Computed values

At the PBE0-D3(BJ)//ωB97X-D3(BJ) level, the gas-phase dissociative ionization e⁻ + Pt(CO)3(PMe3) → Pt(CO)3⁺ + PMe3 + 2 e⁻ (remark: not checked against measurements) shows a thermochemical threshold at 0 K of 9.91 eV.

According to r²SCAN-D4//ωB97X-D3(BJ), the gas-phase dissociative electron attachment e⁻ + MgCp(OSiMe3) → Mg(OSiMe3) + Cp⁻ (remark: not checked against measurements) has a thermochemical threshold at 0 K of 1.71 eV.

According to PBE0-D3(BJ)//ωB97X-D3(BJ), the gas-phase dissociative electron attachment e⁻ + Co(CO)(NO)(thf) → Co(CO)(NO)⁻ + THF (thf: tetrahydrofuran) (remark: not checked against measurements) has a thermochemical threshold at 0 K of -0.53 eV.

At the ωB97M-V//ωB97X-D3(BJ) level, the gas-phase dissociative ionization e⁻ + GaCl2(hmds) → GaCl(hmds) + Cl⁺ + 2 e⁻ (hmds: bis(trimethylsilyl)amido) (remark: not checked against measurements) shows a thermochemical threshold at 0 K of 17.30 eV.